Calculated properties

formula; symmetry; case; functional; remark; result
rhombohedral Y₅P₄Sb; R-3m, rhombohedral; P-site C (site 1 of 2), sublattice concentration 1/12; DFT-HSE06; -; density of states N(E) averaged over approximately E_F ± 0.4 eV 0.133 states/eV per atom
trigonal Zr₃Ti₃NiSb₂; P31m, trigonal; Ti-site Ag, sublattice concentration 1/9; DFT-r2SCAN; -; density of states N(E) averaged over approximately E_F ± 0.4 eV 0.835 states/eV per atom
Ge13C; I-4m2; neutral Ge vacancy (site 6 of 7), 28-atom cell; DFT-PBEsol; -; density of states N(E) averaged over approximately E_F ± 0.4 eV 0.234 states/eV per atom
trigonal Ag₃In₇Sn₂; P3m1, trigonal; neutral In-on-Sn antisite (next to 3 Ag, 3 In and 6 Sn), supercell of 36 atoms; N12; -; density of states N(E) averaged over approximately E_F ± 0.4 eV 0.397 states/eV per atom
tetragonal Sr₂YRh₄Sb₃; P-4m2, tetragonal; neutral Sr-site vacancy, supercell of 30 atoms; HISS; doubtful: the average over energy may be far from the value at the Fermi level itself, and can even change the other way; density of states N(E) averaged over approximately E_F ± 0.4 eV 0.448 states/eV per atom
hexagonal IrZn₁₅; P-6m2, hexagonal; -; r2SCAN+SOC; -; density of states N(E) averaged over approximately E_F ± 0.4 eV 0.222 states/eV per atom
tetragonal Sc₂TiRh₅B₂; P4/mbm, tetragonal; -; SOGGA; -; density of states N(E) averaged over approximately E_F ± 0.4 eV 0.299 states/eV per atom
monoclinic Fe₂Co₃Pt₂Ni; C2, monoclinic; Ni-site Ag, sublattice concentration 1/4; DFT-PBEsol; -; "density of states N(E) averaged over approximately E_F ± 0.4 eV 0.989 states/eV per atom; spin polarization near the Fermi level -41.44 %; total spin moment m_s of the cell 47.07 μB; highest spin moment of any atom 2.865 μB"
ZrPd14In; P4/mmm; neutral Pd vacancy (site 1 of 5), 32-atom cell; DFT (LDA); -; density of states N(E) averaged over approximately E_F ± 0.4 eV 1.088 states/eV per atom
tetragonal BaYMn₄P₄; P4/mmm, tetragonal; -; DFT-r2SCAN; -; "density of states N(E) averaged over approximately E_F ± 0.4 eV 0.441 states/eV per atom; spin polarization near the Fermi level 5.35 %; highest spin moment of any atom 2.171 μB"
antiperovskite Fe₃ZnC; -; -; MS1; -; "density of states N(E) averaged over approximately E_F ± 0.4 eV 0.831 states/eV per atom; spin polarization near the Fermi level -32.99 %; highest spin moment of any atom 2.221 μB"
Mg9Si5; P63/m; As substituting for Si (site 1 of 3), 1 in 10; DFT-r2SCAN; -; density of states N(E) averaged over approximately E_F ± 0.4 eV 0.209 states/eV per atom
monoclinic IrRh₂Co₄; C2/m, monoclinic; Rh-site Pd, sublattice concentration 1/10; DFT-HSE06; -; "density of states N(E) averaged over approximately E_F ± 0.4 eV 0.395 states/eV per atom; spin polarization near the Fermi level -38.48 %; total spin moment m_s of the cell 52.83 μB; highest spin moment of any atom 2.355 μB"
triclinic Nb₂W₂S₅Se₃; P1, triclinic; Se-site Sb (site 3 of 3), sublattice concentration 1/6; r2SCAN+SOC; -; density of states N(E) averaged over approximately E_F ± 0.4 eV 0.523 states/eV per atom
Pt3SSe3Te2; Cm; -; rev-vdW-DF2; -; density of states N(E) averaged over approximately E_F ± 0.4 eV 0.261 states/eV per atom
tetragonal niobium(IV) sulfide; P4₂/mnm, tetragonal; -; DFT-r2SCAN; -; density of states N(E) averaged over approximately E_F ± 0.4 eV 0.541 states/eV per atom
rhombohedral MgSc₂Au₄Al; R-3m, rhombohedral; Mg-site Li, sublattice concentration 1/4; r2SCAN+D3(BJ)-ATM; -; density of states N(E) averaged over approximately E_F ± 0.4 eV 0.430 states/eV per atom
tetragonal TiCoNi₂; P4/mmm, tetragonal; Ni-site Zn, sublattice concentration 1/16; DFT-r2SCAN; -; "density of states N(E) averaged over approximately E_F ± 0.4 eV 0.438 states/eV per atom; spin polarization near the Fermi level -71.72 %; total spin moment m_s of the cell 4.711 μB; highest spin moment of any atom 0.794 μB"
rhombohedral RhCo₂Al₄; R-3m, rhombohedral; neutral Co-site vacancy, supercell of 28 atoms; HISS; -; density of states N(E) averaged over approximately E_F ± 0.4 eV 0.324 states/eV per atom
trigonal MoSi₇C₈; P3m1, trigonal; Si-site Ge (site 3 of 7), 14.3% Ge-doped; DFT-HSE06; -; density of states N(E) averaged over approximately E_F ± 0.4 eV 0.076 states/eV per atom
trigonal Hf₂VN₃; P-3m1, trigonal; -; LAK; doubtful; density of states N(E) averaged over approximately E_F ± 0.4 eV 0.514 states/eV per atom
Al; I4/mmm; Ru substituting for Al, 1.56% Ru; TM; -; density of states N(E) averaged over approximately E_F ± 0.4 eV 0.378 states/eV per atom
VWGeSi3; Amm2; -; DFT-HSE06; -; density of states N(E) averaged over approximately E_F ± 0.4 eV 0.270 states/eV per atom
V5PtC2; Immm; -; r2SCAN+rVV10; -; density of states N(E) averaged over approximately E_F ± 0.4 eV 0.828 states/eV per atom
orthorhombic VW₂Si₆; C222, orthorhombic; neutral C interstitial defect, supercell of 36 atoms; DFT-PBEsol; -; density of states N(E) averaged over approximately E_F ± 0.4 eV 0.248 states/eV per atom
orthorhombic Sr₂Cu; Pnma, orthorhombic; -; HISS; -; density of states N(E) averaged over approximately E_F ± 0.4 eV 0.656 states/eV per atom
rhombohedral SrPd₂In; R-3m, rhombohedral; -; r2SCAN+D3(BJ); -; density of states N(E) averaged over approximately E_F ± 0.4 eV 0.452 states/eV per atom
hexagonal TaVGe; P-62m, hexagonal; vanadium-site Sn, sublattice concentration 1/9; DFT-PBEsol; -; "density of states N(E) averaged over approximately E_F ± 0.4 eV 0.744 states/eV per atom; total spin moment m_s of the cell 0.000 μB; highest spin moment of any atom 0.000 μB"
L21 MnFe₂Si; -; -; WC; -; "density of states N(E) averaged over approximately E_F ± 0.4 eV 0.802 states/eV per atom; spin polarization near the Fermi level 84.60 %; highest spin moment of any atom 2.342 μB"
monoclinic Hf₆ZrN₇; C2/m, monoclinic; -; HSE03; -; density of states N(E) averaged over approximately E_F ± 0.4 eV 0.279 states/eV per atom
tetragonal Ti₅TaIr₂; P-4m2, tetragonal; neutral Ti-site vacancy (site 1 of 2), supercell of 32 atoms; DFT-r2SCAN; -; density of states N(E) averaged over approximately E_F ± 0.4 eV 1.101 states/eV per atom
monoclinic Mg₄Co; C2/c, monoclinic; Co-site Mn, sublattice concentration 1/6; DFT (LDA); -; "density of states N(E) averaged over approximately E_F ± 0.4 eV 0.638 states/eV per atom; spin polarization near the Fermi level -32.95 %; total spin moment m_s of the cell 7.066 μB; highest spin moment of any atom 3.020 μB"